Calculated properties

Task: estimate the r2SCAN+rVV10 shifted to the HSE06 gap result for trigonal NaInPaBr<sub>6</sub> (sodium indium protactinium bromide) in P-31c.
Answer: long-wavelength limit of the optical refractive index n<sub>∞</sub> 1.83, electronic contribution to the dielectric constant 3.35, n at 589 nm 1.87, birefringence Δn at long wavelengths 0.000, birefringence at a wavelength of 589 nm 0.001 and Abbe's number 26

Q: What does r2SCAN shifted to the HSE06 gap give for tetragonal InCa<sub>2</sub>O<sub>3</sub>F in P4/nmm?
A: The long-wavelength limit of the optical refractive index n<sub>∞</sub> is 1.78, the electronic contribution to the dielectric constant is 3.16, the n at 589 nm is 1.81, the birefringence Δn at long wavelengths is 0.018, the birefringence at a wavelength of 589 nm is 0.016 and the Abbe's number is 36.

Task: estimate the r2SCAN+rVV10 shifted to the HSE06 gap result for monoclinic C<sub>12</sub>H<sub>16</sub>CaCl<sub>2</sub>N<sub>4</sub>O<sub>4</sub> in C2/c.
Answer: long-wavelength limit of the optical refractive index n<sub>∞</sub> 1.71, electronic contribution to the dielectric constant 2.93, n at 589 nm 1.75, birefringence Δn at long wavelengths 0.240, birefringence at a wavelength of 589 nm 0.266 and Abbe's number 27

Task: estimate the r2SCAN shifted to the HSE06 gap result for rhombohedral SrSnF<sub>6</sub> (strontium tin fluoride) in R-3.
Answer: long-wavelength limit of the optical refractive index n<sub>∞</sub> 1.50, electronic contribution to the dielectric constant 2.26, n at 589 nm 1.51, birefringence Δn at long wavelengths 0.030, birefringence at a wavelength of 589 nm 0.031 and Abbe's number 92

Q: What does r2SCAN shifted to the HSE06 gap give for rhombohedral Na<sub>8</sub>Si<sub>7</sub>O<sub>18</sub> in R-3m?
A: The long-wavelength limit of the optical refractive index n<sub>∞</sub> is 1.57, the electronic contribution to the dielectric constant is 2.46, the n at 589 nm is 1.58, the birefringence Δn at long wavelengths is 0.006, the birefringence at a wavelength of 589 nm is 0.006 and the Abbe's number is 76.

Task: estimate the r2SCAN+rVV10 shifted to the HSE06 gap result for hexagonal YAuS<sub>2</sub> (yttrium gold sulfide) in P6<sub>3</sub>/mmc.
Answer: long-wavelength limit of the optical refractive index n<sub>∞</sub> 2.34, electronic contribution to the dielectric constant 5.50, n at 589 nm 2.48, birefringence Δn at long wavelengths 0.315, birefringence at a wavelength of 589 nm 0.366 and Abbe's number 13

Task: estimate the r2SCAN+rVV10 shifted to the HSE06 gap result for tetragonal Na<sub>2</sub>Ag<sub>2</sub>TiS<sub>4</sub> (sodium silver titanium sulfide) in I-42m.
Answer: long-wavelength limit of the optical refractive index n<sub>∞</sub> 2.18, electronic contribution to the dielectric constant 4.77, n at 589 nm 2.33, birefringence Δn at long wavelengths 0.124, birefringence at a wavelength of 589 nm 0.150 and Abbe's number 10

Q: What does r2SCAN shifted to the HSE06 gap give for pseudo-hollandite Cr<sub>5</sub>TlSe<sub>8</sub>?
A: The long-wavelength limit of the optical refractive index n<sub>∞</sub> is 3.48, the electronic contribution to the dielectric constant is 12.1, the n at 589 nm is 3.53, the birefringence Δn at long wavelengths is 0.204, the birefringence at a wavelength of 589 nm is 0.930 and the photon energy hν at the 1 per micron onset of direct absorption is 1.21 eV.